Calculations on coplanar P_Se–V_Se defect pair in 2D 2H-WSe₂ (free-standing monolayer) with HSE06 (remark: not checked against measurements) yield a formation energy when neutral (from black P and solid Se) of 4.38 eV. Calculations on Zn substituting for Mo in free-standing monolayer 2H-MoTe₂ with HSE06 (remark: not checked against measurements) yield a formation energy when neutral (from hcp Zn and bcc Mo) of 3.34 eV.